When a single Ru adatom on Ta(110) with Pb in a quarter of its top layer is calculated with DFT-PBEsol (remark: not checked against measurements; the added element's arrangement is assumed), the adatom–substrate atom exchange barrier is 0.859 eV.